{"formula": "Sn4Ge7Si", "sg": "P3m1", "xc": "GFN1-xTB (tight binding)", "remark": "without LO-TO splitting", "ω_max(Γ) [cm^-1]": 292}
{"formula": "FeIr2Mg3", "sg": "P4/mmm", "xc": "MACE-MPA-0 (machine-learned potential)", "remark": "not the ground state; without LO-TO splitting", "ω_max(Γ) [cm^-1]": 323}